Calculated properties

formula; symmetry; theory; remark; result
Au1 Ba1 Sc1 Se3; P21/m; r2SCAN with spin–orbit coupling; The undoped crystal's own electrons and holes change the coefficient by 10 μV/K or more up to 10¹⁹ per cm³ at 600 K and up to 10²⁰ at 900 K, and the second set's often at heavier doping and lower temperature too. Those values, of which some even have their sign reversed, hang on the gap, and on giving electrons and holes the same relaxation time. r2SCAN usually makes a gap too narrow. HSE06 gives these bands a gap of 0.87 eV; "intrinsic thermopower along the third most conductive direction at 300 K 378 μV K⁻¹; intrinsic thermopower along the third most conductive direction at 600 K 260 μV K⁻¹; intrinsic thermopower along the third most conductive direction at 900 K 153 μV K⁻¹"
Ag1 Al1 Cd2 O4; I-42m; r2SCAN with spin–orbit coupling; The undoped crystal's own electrons and holes change the coefficient by 10 μV/K or more up to 10¹⁸ per cm³ at 300 K, up to 10²⁰ at 600 K and up to 10²⁰ at 900 K, and the second set's often at heavier doping and lower temperature too. Those values, of which some even have their sign reversed, hang on the gap, and on giving electrons and holes the same relaxation time. r2SCAN usually makes a gap too narrow. HSE06 gives these bands a gap of 1.34 eV; "undoped Seebeck coefficient at 300 K -307 μV K⁻¹; undoped Seebeck coefficient at 600 K -157 μV K⁻¹; undoped Seebeck coefficient at 900 K -123 μV K⁻¹"
Cu1 S1 Sc1 Se1; C2/m; r2SCAN with spin–orbit coupling; The undoped crystal's own electrons and holes change the coefficient by 10 μV/K or more up to 10¹⁸ per cm³ at 900 K, and the second set's often at heavier doping and lower temperature too. Those values hang on the gap, and on giving electrons and holes the same relaxation time. r2SCAN usually makes a gap too narrow. HSE06 gives these bands a gap of 1.63 eV; "undoped Seebeck coefficient along the best-conducting direction at 600 K 395 μV K⁻¹; undoped Seebeck coefficient along the best-conducting direction at 900 K 186 μV K⁻¹; S (undoped, second-best conducting axis, 600 K) -106 μV K⁻¹; S (undoped, second-best conducting axis, 900 K) -111 μV K⁻¹; intrinsic thermopower along the third most conductive direction at 600 K 447 μV K⁻¹; intrinsic thermopower along the third most conductive direction at 900 K 389 μV K⁻¹"
S1 Sn1; Cmcm; HSE06 with spin–orbit coupling; -; "Seebeck coefficient along a at zero doping and T = 900 K -680 μV K⁻¹; undoped thermopower at 900 K with ∇T along b -278 μV K⁻¹; S_c (undoped, 900 K) -91 μV K⁻¹"
RhAs2; P21/c; r2SCAN with spin–orbit coupling; The undoped crystal's own electrons and holes change the coefficient by 10 μV/K or more up to 10¹⁹ per cm³ at 600 K and up to 10²⁰ at 900 K, and the second set's often at heavier doping and lower temperature too. Those values hang on the gap, and on giving electrons and holes the same relaxation time. r2SCAN usually makes a gap too narrow. HSE06 gives these bands a gap of 0.68 eV; "undoped Seebeck coefficient along the best-conducting direction at 300 K 271 μV K⁻¹; undoped Seebeck coefficient along the best-conducting direction at 600 K 198 μV K⁻¹; undoped Seebeck coefficient along the best-conducting direction at 900 K 125 μV K⁻¹; S (undoped, second-best conducting axis, 300 K) -416 μV K⁻¹; S (undoped, second-best conducting axis, 600 K) -20 μV K⁻¹; S (undoped, second-best conducting axis, 900 K) 23 μV K⁻¹"
BaSi; Cmcm; HSE06 with spin–orbit coupling; -; "undoped Seebeck coefficient at 300 K -3 μV K⁻¹; undoped Seebeck coefficient at 600 K -2 μV K⁻¹; undoped Seebeck coefficient at 900 K -4 μV K⁻¹"
cubic NiP2; Pa-3; r2SCAN with spin–orbit coupling; The undoped crystal's own electrons and holes change the coefficient by 10 μV/K or more up to 10²⁰ per cm³ at 300 K, up to 10²⁰ at 600 K and up to 10²¹ at 900 K, and the second set's often at heavier doping and lower temperature too. Those values hang on the overlap, and on giving electrons and holes the same relaxation time. r2SCAN can close a real gap. HSE06 gives these bands no gap; "undoped Seebeck coefficient at 300 K 86 μV K⁻¹; undoped Seebeck coefficient at 600 K 100 μV K⁻¹; undoped Seebeck coefficient at 900 K 101 μV K⁻¹"
Cu2ZnSiSe3S; Cm; r2SCAN with spin–orbit coupling; The undoped crystal's own electrons and holes change the coefficient by 10 μV/K or more up to 10¹⁸ per cm³ at 900 K, and the second set's often at heavier doping and lower temperature too. Those values hang on the gap, and on giving electrons and holes the same relaxation time. r2SCAN usually makes a gap too narrow. HSE06 gives these bands a gap of 1.75 eV; "undoped Seebeck coefficient along the best-conducting direction at 600 K -503 μV K⁻¹; undoped Seebeck coefficient along the best-conducting direction at 900 K -351 μV K⁻¹; S (undoped, second-best conducting axis, 600 K) -636 μV K⁻¹; S (undoped, second-best conducting axis, 900 K) -415 μV K⁻¹; intrinsic thermopower along the third most conductive direction at 600 K -557 μV K⁻¹; intrinsic thermopower along the third most conductive direction at 900 K -394 μV K⁻¹"